First-principles data

amorphous In-Sn-Al-Mg-O (cation ratio In:Sn:Al:Mg = 33:28:24:15) by r2SCAN with HSE06's shift (remark: a learned potential made the glass) -> index of refraction at 633 nm 1.948
amorphous IZO (In:Zn = 75:25) by r2SCAN with HSE06's shift (remark: a learned potential made the glass) -> index of refraction at 633 nm 2.168
amorphous Ga52In39Zn9 oxide by r2SCAN with HSE06's shift (remark: a learned potential made the glass) -> index of refraction at 633 nm 2.014
amorphous Zn-Ga-Hf-O (cation ratio Zn:Ga:Hf = 53:35:12) by r2SCAN with HSE06's shift (remark: a learned potential made the glass) -> index of refraction at 633 nm 1.959
amorphous Si-C-O (25 at.% C and 8 at.% O, balance Si, ρ = 2.517 g/cm³) by r2SCAN with HSE06's shift (remark: a learned potential made the glass; this method failed a lab check: refractive index) -> index of refraction at 633 nm 3.571
amorphous In-Al-Sn-Si-O (cation ratio In:Al:Sn:Si = 56:18:15:11) by r2SCAN with HSE06's shift (remark: a learned potential made the glass) -> index of refraction at 633 nm 1.958
amorphous Si74H19O7 at 2.153 g/cm³ by r2SCAN with HSE06's shift (remark: a learned potential made the glass; this method failed a lab check: refractive index) -> index of refraction at 633 nm 3.636
amorphous Zn-Al-In-Hf-O (cation ratio Zn:Al:In:Hf = 46:30:17:7) by r2SCAN with HSE06's shift (remark: a learned potential made the glass) -> index of refraction at 633 nm 1.906